First-principles data

## Si (elemental silicon), fluorine interstitial adjacent to a substitutional zinc dopant, net spin 2 μB at charge +1 and 1 μB at charge 0
HISS results
remark: the spin is unsure; from an extrapolated curve; such barriers missed their lab check, and real ones can be far lower
electron capture barrier Eb (classical, CCD, initial charge state q = +1): 2.35 eV
non-radiative electron-capture barrier by Marcus theory, starting from charge state +1: 1.29 eV
ΔEb for hole capture, q = 0 (classical, from potential energy curves along the configuration coordinate): 0.01 eV
Marcus barrier for hole capture in charge state 0: 0.01 eV

## HfSiO4 [I41/amd], P on Si's site next to interstitial H, charge -1, spin 1/2, about C1 symmetry, nucleus: O with 1 P at 1.73 Å and 2 Hf at 2.09 to 2.12 Å, 1.73 Å from the atom with the most spin
r²SCAN on HSE06 geometries results
remark: this charge is never the stable one
spin density integrated over the atom's Voronoi cell: 0.088 electrons

## NbB2 [P6/mmm], In migration by the interstitial mechanism
DFT (r2SCAN) results
remark: not checked against measurements; the ideal crystal is unstable in this method
migration energy in the (001) plane: 2.56 eV
upper limit on the migration energy for diffusion in all three dimensions: 4.76 eV
formation energy of the highest transition state for In migration, referenced to bulk In: 14.67 eV
ΔE (true interstitial − most stable form, on a host atom's site): 1.91 eV
interstitial migration energy Em along a path that never takes a substitutional site: 2.85 eV

## wurtzite ZnO with Ge on 2.08% of the cation sites and compensating vacancies on 2.08% of the cation sites, stress-free, one quasi-random Zn46GeO48 cell
DFT (r2SCAN) results
remark: not checked against measurements
lattice parameter a: 3.238 Å
cell length c: 5.208 Å

## SiH2(NEt2)2 adsorbed on bare β-Si3N4(0001), coverage 0.67 per nm², reacted: split into SiC8H21N2 (on N and Si) and H (on Si), 1 Si-H bond opened
HSE06-D3//r²SCAN+rVV10 results
remark: not checked against measurements; the surface is metastable, as it has a lower form; other products may be lower
reactive chemisorption energy, gas-phase reference (negative = exothermic): -5.62 eV

## In vacancy near the pseudomorphic In0.5Ga0.5As/InP(001) interface, 2.2 Å into the In0.5Ga0.5As from interface 1, at a site bonded to 4 As
hybrid DFT (HSE06) results
remark: one site in one model; one charge is only metastable; a nearby site is lower; a lower state of another sort isn't counted; the defect moves or rebonds away from this site; this method missed its lab check; includes rebonding
total mass-weighted displacement, +1/-3: 22.4 amu^½ Å

## AlN(10-10) surface passivated with one fluorine atom on every top-layer aluminum and one hydrogen atom on every top-layer nitrogen, etch step *Al + *NH2 + HCl(g) → *Al-Cl + NH3(g) (HCl turning NH2 into NH3; once the site has reacted with 1 HCl), 0.93 nm² cell
r²SCAN+rVV10 results
remark: not checked against measurements; includes a rearrangement after desorption; includes the relief of any strain from the step before
desorption energy E_des of the volatile product: -0.08 eV

## monoclinic gallium sesquioxide, nickel substitutional on gallium, octahedral Ga site, charge +1, no free-carrier scattering, 1e20 defects/cm³, averaged over directions
HSE06 (partly with r²SCAN force constants) + T-matrix and Boltzmann transport results
remark: the same calculation in r2SCAN missed its lab check on dopants that give free carriers; the defect's scattering is probably a little low; the change in the bonds probably reaches beyond the atoms calculated
lattice thermal conductivity at 300 K with defect scattering from force-constant changes only: 15.4 W/m-K